Compound & Case & Theory & Isotropic part of the ¹⁷O hyperfine tensor [MHz] & ¹⁷O anisotropic HFCC A$_{aniso}$ (A∥ = A$_{iso}$ + 2A_aniso) [MHz] & Quadrupolar coupling constant χ of oxygen-17 [MHz] & Asymmetry of the EFG tensor & net spin within the atom's Voronoi cell [electrons] & s-orbital spin population in the atom's PAW sphere [electrons] \\
\hline
sapphire (Al$_2$O$_3$) & Ca–C defect pair (Ca$_{\mathrm{Al}}$–C$_{\mathrm{O}}$), charge -1, spin 1, about C1 symmetry, nucleus: O with 3 Al at 1.81 to 1.98 Å and 1 Ca at 2.27 Å, 2.71 Å from the atom with the most spin & DFT-HSE06 & -12.6 & -4.25 & 3.17 & 0.68 & 0.049 & 0.003 \\